First-principles data

SCAN gives tetragonal Re5As4 [I4/m, No. 87] a N(E) within ~0.2 eV of E_F of 0.635 states/eV per atom.
GFN1-xTB (tight binding) predicts that trigonal NbMoS2Se2 [P3m1, No. 156] (under biaxial strain of +1.6% in the (0001) plane) has a cell volume per atom of 18.4 Å^3/atom.
SevenNet-l3i5 (machine-learned potential) gives ZrMoCo6 [Pmm2] a cell volume per atom of 12.5 Å^3/atom.
MACE-MPA-0+D3(BJ) (machine-learned potential) gives ZrTiO4 [I41/amd] (+1.5% biaxial strain in the (100) plane, other dimensions held) an E_strained − E_unstrained of 8.135 meV/atom and an average in-plane stress (tensile positive) of 6.628 GPa.
DFT-PBE gives hexagonal Pd6Ge2Si [P-6, No. 174] a theoretical density of 9.866 g/cm³ and a nearest-neighbor distance averaged over all atoms of 2.504 Å.
DFT-HSE06 predicts that Al3PAs2 [I-4m2] has a calculated E_gap of 2.11 eV.
DFT-r2SCAN gives tetragonal KMgScN2 [P-4m2, No. 115] a lowest optical phonon frequency at Γ (imaginary shown as negative) of 55.89 1/cm.
DFT-PBEsol predicts that tetragonal ZrHfN2 [P4/mmm, No. 123] has an E_f of -1.93 eV per atom.
DFT (LDA) gives rhombohedral Cs2HF [R-3m, No. 166] (+2.4% axial strain along [0001] at fixed cross-section) a calculated minimum vertical band gap of 3.082 eV.
PET-OMat-S (machine-learned potential) predicts that monoclinic PdCo3Si4 [Pm, No. 6] has a lowest optical phonon frequency at Γ (imaginary shown as negative) of 131.6 1/cm.
SevenNet-0 (machine-learned potential) gives Na2TaNbO6 [R-3] a cell volume per atom of 12.3 Å^3/atom.
DFT-PBE predicts that defect chalcopyrite CdIn2Te4 (uniaxial [001] strain of +0.8%) has a CBM effective mass of 0.09 m₀. Experiment gives unstrained CdIn2Te4 (I-4) an electron mass of 0.15 m_e (approximate, nearly independent of composition across the CdIn2Se4-CdIn2Te4 alloys, thermoelectric power).
PBE+U gives orthorhombic Tl2MnGaF7 [Imma, No. 74] a lattice parameter a of 7.903 Å, a unit cell dimension b of 10.96 Å and a unit-cell edge length c of 8.435 Å.
DFT-PBE predicts that trigonal In2PAs [P3m1, No. 156] has a calculated minimum vertical band gap of 0.265 eV.
r2SCAN+rVV10 gives tetragonal Hf2Ni [I4/mcm, No. 140] (remark: doubtful: it includes the strain energy of another functional's geometry) an E_f of -0.33 eV per atom.
DFT-PBEsol predicts that monoclinic Mg2Zn3O5 [Cm, No. 8] has a calculated minimum vertical band gap of 1.498 eV. As measured, Zn0.6Mg0.4O (alloy, wurtzite, P63mc) has an optical gap of 4.35 eV (film, 298 K, approximate, excitonic absorption edge, barrier layers, optical transmittance).